Calculated properties

1. alpha-quartz SiO₂ (P3₂21), hydrogen–arsenic defect pair (Hᵢ–As(Si)), spin state with total moment 0 μB for defect charge 0 and 1 μB for defect charge -1: HISS (remark: it has rearranged away from the named sites; one charge is never the lowest (negative U); one vibration describes it poorly; such values missed their lab check) SHR in charge state 0, from the geometry of charge state -1 98, effective phonon energy ħΩ in charge state 0, along the 0/-1 configuration coordinate 28 meV, effective phonon energy ħΩ in charge state -1, along the 0/-1 configuration coordinate 27 meV, emission FWHM at 0 K for hole capture in charge state -1 0.59 eV
2. monoclinic HfO2 (P21/c), interstitial H next to interstitial H, net spin 1 μB at charge +1 and 0 μB at charge 0, in a metastable form at charge +1: r2SCAN (remark: one charge is never the lowest (negative U); one vibration describes it poorly; from an extrapolated curve; such values missed their lab check) SHR in charge state +1, from the geometry of charge state 0 22
3. beta-Si₃N₄, rhodium at the silicon position (RhSi), total magnetic moment 3 μB for q = -2 and 2 μB for q = -3, metastable configuration at q = -3: r2SCAN (remark: a lower electronic state was found; one charge is never the lowest (negative U); one vibration describes it poorly; such values missed their lab check) SHR in charge state -2, from the geometry of charge state -3 62, effective phonon energy ħΩ in charge state -2, along the -2/-3 configuration coordinate 24 meV, SHR in charge state -3, from the geometry of charge state -2 25, effective phonon energy ħΩ in charge state -3, along the -2/-3 configuration coordinate 23 meV, emission FWHM at 0 K for hole capture in charge state -3 0.49 eV